Simulation summary

[HISS] hexagonal LaCo3CuC (P6/mmm), point defect Ge(C), sublattice concentration 1/6: density of electronic states g(E) within roughly 0.4 eV on either side of the Fermi level = 0.334 states/eV per atom
[PBEsol+SOC] 1T-VS2 (P-3m1), point defect Fe(V), doped with 25% iron: density of electronic states g(E) within roughly 0.4 eV on either side of the Fermi level = 0.507 states/eV per atom, net spin magnetic moment per cell = 0.015 μ_B, highest spin moment of any atom = 0.007 μ_B
[PBEsol] Sr3ZrFe2O9 (P-3m1), neutral Fe vacancy, 45-atom cell: density of electronic states g(E) within roughly 0.4 eV on either side of the Fermi level = 0.179 states/eV per atom, near-E_F spin polarization = -63.96 %, net spin magnetic moment per cell = 14 μ_B, highest spin moment of any atom = 2.066 μ_B
[OFR2] TiTaNb6 (Amm2), neutral H interstitial, 32-atom cell: density of electronic states g(E) within roughly 0.4 eV on either side of the Fermi level = 1.370 states/eV per atom